| formula | symmetry | method | result |
|---|---|---|---|
| ZnAsS3 | C2/m | r2SCAN+rVV10 | formation energy from the elements -0.32 eV atom⁻¹ |
| Ba3As4(010) | Fdd2 | r2SCAN+rVV10 | surface energy γ 0.59 J m-2 |